tungsten ruthenium nitride (W₃RuN₄) in P3m1; PET-OMat-S (machine-learned potential); compression modulus 264 GPa
NbIr5Al4 in P4/mmm; PET-OMAD-S (machine-learned potential); compression modulus 234 GPa